crystal & case & theory & remark & log10 k$_{eff}$ (s⁻¹) per molecule at 100 Pa co-reactant pressure and 300 °C & log10 k$_{eff}$ (s⁻¹) per molecule at 100 Pa co-reactant pressure and 400 °C \\
\hline
the gas-phase reaction Rh(Me-amd)3 + NH3 → Rh(NH2)(Me-amd)2 + HMe-amd & Me-amd: N,N'-dimethylacetamidinato & transition-state theory on PBE0-D3(BJ) & not checked against measurements; the saddle lies below the separated products; the reactants first form a complex; the barrier from the reactants' complex may be much higher & -1.8 & -0.1 \\